Simulation summary

A Pt-on-Zr substitution in m-zirconia (charge -1, spin 1/2, about C1 symmetry, nucleus: Pt with 6 O at 1.98 to 2.29 Å, part of the defect and with the most spin) was studied in HSE (remark: transition-metal guests' couplings missed their lab check; this charge is never the stable one; the orbital term is left out, and may be large), where its axial hyperfine parameter b for platinum-195 (defined by A∥ = a + 2b) equals 247 MHz.
A surface Al atom (bonded to 3 N, and to N of the adsorbate; level with the adsorbate-free surface's top heavy atom; one of 2 alike) beside reacted HfCp(NMe2)3 (split into C9H17HfN2 (on Al and N) and C2H6N (on Al)) on clean (101̄0)-oriented AlN surface (coverage 0.59 × 10¹⁴ cm⁻²) was studied in HSE06 ΔSCF on r2SCAN+rVV10 geometries (remark: its lab check passed, but had no case like this; its calibration, in a metal, may not carry over; other products may be lower), where its Al 2p3/2 BE (vs. E_vac of the adsorbate-free surface, one-point calibration to experiment) equals 78.04 eV.
the reaction CO* → C* + O* on Mo(110) precovered with 2.3 acac per nm² (1.75 nm² cell, acac: acetylacetonate) was studied in harmonic transition-state theory on r2SCAN+rVV10//rev-vdW-DF2 (remark: the same calculation in rev-vdW-DF2 missed its lab check on clean surfaces' barriers; the layer has a lower arrangement that the search missed), where its base-10 logarithm of the forward reaction rate constant in s⁻¹ at 200 °C equals 2.4, its base-10 logarithm of the forward reaction rate constant in s⁻¹ at 300 °C equals 4.1, its base-10 logarithm of the forward reaction rate constant in s⁻¹ at 400 °C equals 5.2 and its log10 of the reverse rate coefficient in s⁻¹ per surface site at 300 °C, for unit coverages of the reacting species equals -12.8.
Within DD-r2SCAN + one-dimensional multiphonon theory with HSE06 coupling, Ge on C's site next to Mg on C's site in C in Fd-3m (net spin 1 μB at charge +1 and 0 μB at charge 0) (remark: it has rearranged away from the named sites; from an extrapolated curve; other routes probably dominate; depends on where the coupling is taken; such values missed their lab check badly, and real capture can be far faster) is found to have a direct MPE hole capture cross section at 300 K (initial charge 0) of 2.6e-17 cm².
An O atom (neighbours Ga at 1.80 Å (which has 4 O), Ga at 1.85 Å (3 O), Zn at 1.92 Å (4 O); 2.8 Å from the defect) at an O vacancy holding one H (charge -1; as H on metal; the missing O was bonded to 3 Ga; nearest metals Ga at 1.6 Å, Ga at 1.7 Å, Ga at 2.2 Å, Zn at 3.3 Å and Ga at 3.5 Å) in amorphous Ga-Zn-O with Ga:Zn = 2:1 was studied in LAK ΔSCF on r2SCAN geometries (remark: not checked against measurements; a learned potential made the glass; metals trap two of the electrons; without the cell's charged background, about 0.2 eV higher per unit of positive charge), where its O 1s binding energy relative to the average for oxygen in the defect-free film equals -0.51 eV.
centrosymmetric orthorhombic (Pbcn) ZrO₂ with Ba dopants on 6.25% and Nb dopants on 12.5% of the metal sites (stress-free, Zr₂₆Nb₄Ba₂O₆₄ SQS supercell, one configuration) was studied in HSE06 on r2SCAN+rVV10 geometries (remark: not checked against measurements), where its calculated E_gap (counting any defect levels) equals 4.63 eV.
A Te-on-As substitution paired with antisite As on the Ga sublattice in gallium arsenide (charge 0, spin 1/2, about C3v symmetry, nucleus: As with 4 Ga at 2.44 to 2.45 Å, 5.53 Å from the atom with the most spin, mean of 3 alike) was studied in HSE (remark: the isotropic part lacks core polarization; in a test radical the isotropic part was over 25% off the all-electron value), where its isotropic hyperfine coupling to arsenic-75 equals 52.6 MHz and its axial hyperfine interaction parameter b for ⁷⁵As (where A∥ = a + 2b) equals 3.81 MHz.
Within r²SCAN, N on O's site near the interface of amorphous HfO2 on amorphous In2O3 (0.6 Å into the amorphous In2O3 from interface 1) (remark: one site in one model; one charge is only metastable; the glass itself may hold the carrier; includes a wider rearrangement of the stack; the same calculation in HSE06 missed its lab check) is found to have a defect level (+4/+3) above E_V of a-In₂O₃ of 1.42 eV, a defect level (+3/+2) above E_V of a-In₂O₃ of 1.15 eV, a defect level (+2/+1) above E_V of a-In₂O₃ of 1.76 eV and a defect level (+2/-1) above E_V of a-In₂O₃ of 1.42 eV.
The etch step (*O)3SiF + HF(g) → (*O)2SiF2 + *OH (HF breaking the Si-O back bond) on α-cristobalite SiO₂(101) with 4.9 × 10¹⁴ NH₂ cm⁻² (in-plane cell area of 1.63 nm²) was studied in transition-state theory on HSE06-D3(BJ)//r2SCAN+rVV10 with a ωB97M-V cluster correction (remark: r2SCAN+rVV10 missed its lab check on barriers; the surface is metastable, as it has a lower form), where its log10 of the forward rate per vacant site (s⁻¹) from the gas at a reactant partial pressure of 1 Torr and 250 °C equals -6.1, its log10 of the forward rate per vacant site (s⁻¹) from the gas at a reactant partial pressure of 1 Torr and 600 °C equals -2.6, its log10 of the rate constant in s⁻¹ for passage from the adsorbed state through the TS at 25 °C equals -12.5, its log10 of the rate constant in s⁻¹ for passage from the adsorbed state through the TS at 250 °C equals -1.9 and its log10 of the rate constant in s⁻¹ for passage from the adsorbed state through the TS at 600 °C equals 3.8.
Within BEEF-vdW on rev-vdW-DF2 geometries, an ordered monolayer of the phosphonic acid C10H6F17O3P (R-PO(OH)2 → RPO3H* + ½ H2, R = 1H,1H,2H,2H-perfluorodecyl) on pristine (111) facet of Ni (coverage 2.75 molecules nm⁻², 1 per surface cell) (remark: this kind of calculation missed its lab check; such changes were mostly too negative) is found to have a work function shift relative to the uncoated surface of 0.13 eV.
Si₃H₈* → SiH₃SiH₂SiH₂* + H* on Si-terminated IrSi(011) (b < a < c) with 8.9 Cl nm⁻² preadsorbed (A = 1.57 nm²) was studied in harmonic transition-state theory on RPBE//rev-vdW-DF2 (remark: the saddle has no imaginary mode on a rigid slab; DFT didn't follow the whole path), where its log10 of the reverse rate coefficient in s⁻¹ per surface site at 300 °C, for unit coverages of the reacting species equals 1.5.
An In atom (bonded to 6 O at 2.13 to 2.31 Å; bonded to the added O; 0.7 Å into the amorphous InGaZn4O7 from the interface) at interstitial O (charge 0; 1.4 Å into the amorphous Al2O3 from the interface) in a stack of amorphous Al2O3 on amorphous InGaZn4O7 was studied in HSE06 ΔSCF (remark: atoms' shifts narrowly missed their lab check; one small model of the interface; includes a wider rearrangement of the stack; atoms move off their sites), where its In 3d core-level shift (CLS) referenced to the same atom in the defect-free cell equals -0.03 eV.
Within optB86b-vdW on r2SCAN geometries, migration of the Pd interstitial in titanium in P6₃/mmc (remark: not checked against measurements; a lower path may be missing; activation energies built on it missed their lab check) is found to have a migration barrier within the (001) plane of 0.38 eV and an upper bound on the barrier to 3D long-range migration, E_m of 0.38 eV.
Within LAK on r2SCAN geometries, an In atom (bonded to 6 O; 3.70 Å from the defect) at interstitial H (charge +1; as a hydroxyl; nearest metals Ga at 2.5 Å, In at 2.7 Å, In at 2.9 Å, Zn at 3.1 Å and Ga at 3.1 Å) in amorphous In-Ga-Zn oxide (In:Ga:Zn = 2:3:1) (remark: such values missed their lab check, which had only other elements; a learned potential made the glass) is found to have a C_Q(¹¹⁵In) of -137 MHz.
A Zn atom (with a share of the trapped electrons; neighbours O at 1.94, 2.03 and 2.03 Å; nearest metal Zn at 2.47 Å; 1.72 Å from the defect) at an O vacancy (charge 0; the missing O was bonded to 5 Zn; nearest metals Zn at 1.7 Å, Zn at 1.8 Å, Zn at 2.0 Å, Zn at 2.1 Å and Zn at 2.5 Å) in amorphous In-Zn-O with In:Zn = 1:2 was studied in LAK on r2SCAN geometries (remark: such values missed their lab check; a learned potential made the glass; it may ionize in a larger cell), where its electric quadrupole interaction constant C_Q(⁶⁷Zn) equals -12.3 MHz and its quadrupolar asymmetry parameter η_Q equals 0.75.
Si₃H₈(ads) → SiH₃SiHSiH₃(ads) + H(ads) on Si-terminated TaSi₂(101̄2), CH₃-precovered at 7.9 nm⁻² (A = 1.53 nm²) was studied in harmonic transition-state theory on r2SCAN+rVV10//rev-vdW-DF2 (remark: the same calculation in rev-vdW-DF2 missed its lab check on clean surfaces' barriers; the surface itself rearranges; the layer rearranges into a lower form than its reference; an adsorbed state may be short-lived; it may split as it lands; the layer has a lower arrangement that the search missed; the saddle has no imaginary mode on a rigid slab; counts from the reactant's rearranged layer; the top may be too high, as its layer is in a higher form than the reactant's; the saddle is mainly another motion than the bond's breaking; further bonds break past the saddle), where its base-10 logarithm of the forward reaction rate constant in s⁻¹ at 200 °C equals -7.6, its base-10 logarithm of the forward reaction rate constant in s⁻¹ at 300 °C equals -4.7 and its base-10 logarithm of the forward reaction rate constant in s⁻¹ at 400 °C equals -2.7.
An O self-interstitial paired with a La-on-Al substitution in alpha-alumina (charge -1, spin 1/2, about C1 symmetry, nucleus: O with 4 Al at 1.82 to 2.02 Å, 3.9 Å from the atom with the most spin) was studied in r2SCAN on HSE06 geometries (remark: this charge is never the stable one; in a test radical the isotropic part was over 25% off the all-electron value), where its isotropic hyperfine interaction with the oxygen-17 nucleus equals -17.8 MHz and its ¹⁷O dipolar hyperfine coupling T (A∥ = a_iso + 2T) equals -4.76 MHz.
Interstitial Na in wurtzite ZnO in P63mc (charge +1, no free-carrier scattering, 1e20 defects/cm³, averaged over directions) was studied in HSE06 (partly with r2SCAN force constants) + T-matrix and Boltzmann transport (remark: the same calculation in r2SCAN missed its lab check on dopants that give free carriers; the defect's scattering is probably a little low), where its phonon thermal conductivity at 300 K with mean free paths limited to 20 nm by boundary scattering equals 8.71 W/mK, its phonon thermal conductivity at 300 K with mean free paths limited to 100 nm by boundary scattering equals 15.9 W/mK and its phonon thermal conductivity at 300 K with mean free paths limited to 1000 nm by boundary scattering equals 27.0 W/mK.
Within ωB97M-V//r2SCAN+rVV10, the reaction SiH4(g) → SiH3* + H* (dissociative adsorption; SiH3 goes to the N atom and H to the In atom) at two bonded surface atoms (bare In and bare N) on clean InN (112̄0) facet (surface supercell of 1.40 nm²) (remark: not checked against measurements) is found to have a ΔE_rxn from the separated reactants to the product of -2.32 eV.
cation-anion co-doped m-Hf₀.₅Zr₀.₅O₂ (P21/c), Sc on 6.25% of cation sites, Cl on 3.12% of anion sites (stress-free, Hf₁₅Zr₁₅Sc₂O₆₂Cl₂ SQS supercell, one configuration) was studied in r2SCAN+rVV10 (remark: not checked against measurements), where its Hill average of the bulk modulus, K_H equals 176 GPa and its Hill average of the shear modulus, μ_H equals 98 GPa.
Within harmonic transition-state theory on rev-vdW-DF2, the reaction Pt(CH3)2(CO)2* → Pt(CH2)(CH3)(CO)2* + H* on Si-terminated PtSi(011) (axes b < a < c) precovered with 3.8 N(CH3)2 per nm² (A = 1.58 nm²) (remark: this method missed its lab check on clean surfaces' barriers; may be too fast, as any rise to the separated fragments isn't counted) is found to have a base-10 logarithm of the forward reaction rate constant in s⁻¹ at 200 °C of 0.8, a base-10 logarithm of the forward reaction rate constant in s⁻¹ at 300 °C of 3.0, a base-10 logarithm of the forward reaction rate constant in s⁻¹ at 400 °C of 4.5 and a log10 of the reactive sticking coefficient at 300 °C, neglecting site blocking by the layer of -10.5.
Within r2SCAN+rVV10, a near-interface Ga dangling bond with three N back-bonds at SiO₂/GaN(11̄00) (0.7 Å into the GaN from interface 2, total charge 0, reaction: Ga• + HF → Ga-F + H) (remark: one path at one site in one model; an end point may not be fully relaxed; not checked against measurements) is found to have an energy of reaction (final minus initial state) of 0.75 eV.
A Zn atom (bonded to 5 O; 3.68 Å from the defect) at an O vacancy with one H 2.4 Å away (charge -1; as H on metal; the missing O was bonded to 1 In and 3 Zn; the metals nearest to the vacant site are In at 1.7 Å, Zn at 1.8 Å, Zn at 2.0 Å, Zn at 2.3 Å and In at 3.3 Å) in amorphous In-Zn-O with In:Zn = 1:3 was studied in r²SCAN (remark: not checked against measurements; a learned potential made the glass; it may ionize in a larger cell; metals trap two of the electrons, and in HSE06 such forms are almost never as stable as charge +1; without the cell's charged background, about 0.2 eV higher per unit of positive charge; with the core hole its sign may differ), where its Zn 1s XPS binding energy shift (initial-state approximation) referenced to the mean of all Zn sites in the defect-free film equals -0.25 eV and its initial-state Zn 1s core-level shift (CLS) from the same atom's binding energy in the pristine structure equals -0.11 eV.
The Cr interstitial in ordered Mg₀.₅Zn₀.₅Se in P4̄m2 (ordered structure, atoms exchanged with the bulk elements) was studied in rev-vdW-DF2 with HSE06 band edges (remark: a lower state may be missing; not checked against measurements), where its defect formation enthalpy with the Fermi energy at midgap equals 2.02 eV and its equilibrium charge state for a mid-gap Fermi level equals 1 e.